Computed values

Q: What does r²SCAN+D3(BJ) give for trigonal Sn$_3$Zr$_2$SSe$_9$ (P3m1)?
A: The volume is 26 Å³/atom.

Task: estimate the vdW-DF-C09 result for hexagonal Ta$_6$GaAl (P-6m2).
Answer: density of states within about 0.2 eV of the Fermi level 1.368 states/eV per atom

Q: What does GGA-PBEsol give for cubic La$_3$Ag$_3$Bi$_4$ (I-43d)?
A: The energy of formation is -0.7 eV/atom.

Q: What does PET-MAD-S 1.6 (machine-learned potential) give for orthorhombic KHg$_2$F$_5$ (Immm)?
A: The lowest optical phonon at the zone centre (negative if imaginary) is -41.57 cm⁻¹.

Task: estimate the r²SCAN result for high-pressure clinoenstatite (magnesium metasilicate) ((100) in-plane biaxial strain of +1%).
Answer: median energy of the optical transitions 13.57 eV, energy relative to the unstrained cell 1.259 meV/atom and mean in-plane stress, positive in tension 2.319 GPa

Q: What does HSE12s give for monoclinic Hf$_2$NiSi$_2$ (C2/m) (+2.4% (001) biaxial strain, out-of-plane dimension fixed)?
A: The theoretical band gap is 0.0 eV.

Task: estimate the AM05 result for orthorhombic KUCuS$_3$ (Cmcm).
Answer: net moment 0.3 μB/atom

Task: estimate the r²SCAN result for ZnSnSb2 (I-42d).
Answer: volume 32 Å³/atom

Task: estimate the MACE-MPA-0 (machine-learned potential) result for PtPd2Al (Fmmm) (+2% uniaxial strain along [100]).
Answer: energy relative to the unstrained cell 1.307 meV/atom and uniaxial stress, positive in tension 1.372 GPa

Task: estimate the PET-MAD-S 1.6 (machine-learned potential) result for NaCdF3 (R3c).
Answer: energy of formation -2.7 eV/atom

Task: estimate the DFT-LDA result for tetragonal KNa$_2$VSe$_4$ (I-42m).
Answer: hole mass (harmonic mean over directions) 0.990 m_e

Task: estimate the r²SCAN+D3(BJ) result for trigonal Hf$_2$SnS$_4$Se$_2$ (P3m1) (at a pressure of 2 GPa).
Answer: hole mass (harmonic mean over directions) 0.337 m_e

Q: What does HSE give for orthorhombic Co$_2$PdSiO$_4$ (Fmm2) ((001) in-plane biaxial strain of +1.5%)?
A: The theoretical band gap is 0.8 eV.

Task: estimate the optB88-vdW result for orthorhombic Na$_2$NiS$_2$ (Ibam) (remark: not the ground state).
Answer: density of states within about 0.2 eV of the Fermi level 0.679 states/eV per atom, spin polarisation near the Fermi level 20.02 % and largest spin moment on one atom 0.751 μB

Q: What does r²SCAN give for tetragonal WMn$_4$ (I4/m)?
A: The volume is 12 Å³/atom.

Task: estimate the WC result for rambergite (manganese sulfide) (at a pressure of 1.5 GPa) (remark: not the ground state; doubtful: differences from other cells or methods may come from unequal k-meshes, smearings or other settings).
Answer: largest spin moment on one atom 4.075 μB, magnetocrystalline anisotropy (positive for an easy axis) -0.009 meV/atom, magnetocrystalline anisotropy per volume (positive for an easy axis) -0.071 MJ/m³ and orbital moment of the most magnetic element 0.008 μB
In the lab, MnS (wurtzite, P63mc) at ambient pressure shows an ordered moment of 5 μB (for Mn).